r2SCAN gives Au1 Sc1 Se3 Sr1 [Cmcm] an abs(CQ) for Au of 148 MHz and an Au NQR frequency ν_NQR (highest line) of 82.9 MHz.

r2SCAN predicts that Cr1 Li2 Se4 Ti1 [P2/m] has an abs(CQ) for Ti of 24.3 MHz and a Ti NQR frequency ν_NQR (highest line) of 5.19 MHz.

r²SCAN+rVV10 gives LaAuTe [P4/nmm] an abs(CQ) for Au of 265 MHz and an Au NQR frequency ν_NQR (highest line) of 133 MHz.

r2SCAN predicts that B2 Ca3 Ir1 Ni6 [R-3m] has an abs(CQ) for Ir of 723 MHz, an Ir NQR frequency ν_NQR (highest line) of 362 MHz and a Vzz(B) of -0.39 ×10²¹ V/m².

r2SCAN predicts that Au1 Nb4 Ta1 [P2/m] has an abs(CQ) for Au of 41.1 MHz and an Au NQR frequency ν_NQR (highest line) of 21.7 MHz.

r²SCAN+rVV10 gives Hg1 I6 Li2 Mg1 [R3] an abs(CQ) for Hg of 450 MHz and a Hg NQR frequency ν_NQR (highest line) of 225 MHz.

r²SCAN+rVV10 gives Hg1 S4 Sn1 Sr1 [Ama2] an abs(CQ) for Hg of 271 MHz and a Hg NQR frequency ν_NQR (highest line) of 147 MHz.

r2SCAN gives Hf2AuSi2 [P4/mbm] an abs(CQ) for Au of 81.9 MHz, an Au NQR frequency ν_NQR (highest line) of 41.0 MHz and a quadrupole asymmetry parameter for silicon of 0.19.

r2SCAN predicts that Ca2 Na3 O6 Os1 [C2/m] has an abs(CQ) for Os of 79.3 MHz and an Os NQR frequency ν_NQR (highest line) of 39.7 MHz.

r2SCAN gives Ca1 Ga1 Sr2 [I-4] an abs(CQ) for Ga of 12.6 MHz and a Ga NQR frequency ν_NQR (highest line) of 6.81 MHz.

r2SCAN predicts that Pd2 Pt5 Zr1 [Fmmm] has an abs(CQ) for Pd of 12.8 MHz and a Pd NQR frequency ν_NQR (highest line) of 3.76 MHz.

r²SCAN+rVV10 gives Au2 Ge1 Se4 Sr1 [I222] an abs(CQ) for Au of 531 MHz, an Au NQR frequency ν_NQR (highest line) of 265 MHz and a quadrupole asymmetry parameter for germanium of 0.64.

r2SCAN gives Au2 In3 Rh1 Y3 [P-62m] an abs(CQ) for Au of 362 MHz and an Au NQR frequency ν_NQR (highest line) of 181 MHz.

r²SCAN+rVV10 gives Au3 Cs1 S2 [P-3m1] an abs(CQ) for Au of 622 MHz and an Au NQR frequency ν_NQR (highest line) of 312 MHz.

r2SCAN gives Au1 Ba5 O1 [C2/c] an abs(CQ) for O of 0.192 MHz and an O NQR frequency ν_NQR (highest line) of 0.054 MHz.

r2SCAN gives Ir4 Sn6 Sr1 [I-42m] an abs(CQ) for Ir of 154 MHz and an Ir NQR frequency ν_NQR (highest line) of 82.5 MHz.

r2SCAN predicts that Cu1 In2 La6 [P-62m] has an abs(CQ) for In of 286 MHz and an In NQR frequency ν_NQR (highest line) of 47.7 MHz.

r2SCAN predicts that Au1 Cu1 Ti1 [I4mm] has an abs(CQ) for Cu of 0.243 MHz, a Cu NQR frequency ν_NQR (highest line) of 0.121 MHz, a Vzz(Au) of -10.4 ×10²¹ V/m², a quadrupole asymmetry parameter for gold of 0.00, an abs(CQ) for Au of 138 MHz and an Au NQR frequency ν_NQR (highest line) of 69.0 MHz.

r2SCAN predicts that K4 O4 Os1 [I4/m] has an abs(CQ) for Os of 637 MHz and an Os NQR frequency ν_NQR (highest line) of 318 MHz.

r2SCAN gives Au1 La2 Ni1 [Pmn21] an abs(CQ) for Au of 303 MHz and an Au NQR frequency ν_NQR (highest line) of 156 MHz.

r2SCAN predicts that Ga1 Hf1 Ir1 [Pnma] has an abs(CQ) for Ir of 483 MHz and an Ir NQR frequency ν_NQR (highest line) of 268 MHz.

r2SCAN gives K1 Li1 Pu1 S3 [Cmcm] an abs(CQ) for Li of 0.047 MHz.

r2SCAN gives Ba8 In2 Zn1 [C2/m] an abs(CQ) for In of 134 MHz and an In NQR frequency ν_NQR (highest line) of 21.7 MHz.

r2SCAN predicts that In2 La6 Zn1 [P-62m] has an abs(CQ) for In of 324 MHz and an In NQR frequency ν_NQR (highest line) of 54.1 MHz.

r2SCAN gives Au2 Ca1 Ga6 [P4/mmm] an abs(CQ) for Au of 319 MHz and an Au NQR frequency ν_NQR (highest line) of 160 MHz.

r²SCAN+rVV10 predicts that Hg1 K2 Se4 Sn1 [I-42m] has an abs(CQ) for Hg of 98.1 MHz and a Hg NQR frequency ν_NQR (highest line) of 49.1 MHz.

r2SCAN gives Hf3 Ir2 Mn1 [P4/mmm] an abs(CQ) for Ir of 261 MHz and an Ir NQR frequency ν_NQR (highest line) of 130 MHz.

r2SCAN gives CoPdAu [P4/nmm] an abs(CQ) for Au of 10.8 MHz and an Au NQR frequency ν_NQR (highest line) of 5.42 MHz.

r2SCAN gives Ga2 Ir1 Pd1 Sr1 [P4/nmm] an abs(CQ) for Ir of 496 MHz and an Ir NQR frequency ν_NQR (highest line) of 248 MHz.

r2SCAN gives Au1 Cu1 Ga1 [Ama2] an abs(CQ) for Au of 171 MHz and an Au NQR frequency ν_NQR (highest line) of 85.4 MHz.

r2SCAN gives Sc3MgIr2 [P4/mmm] an abs(CQ) for Ir of 157 MHz and an Ir NQR frequency ν_NQR (highest line) of 78.3 MHz.

r2SCAN predicts that Sc2NiIrGa4 [Amm2] has an abs(CQ) for Ir of 182 MHz and an Ir NQR frequency ν_NQR (highest line) of 91.6 MHz.